Computed values

| compound | case | theory | computed E_g [eV] |
|---|---|---|---|
| LaAg₂Zn₂ | (100) surface slab, thickness t ≈ 8 Å (ordered-cell indices), Cu substitution at the outermost Ag sites | HSE06 | 0.0 |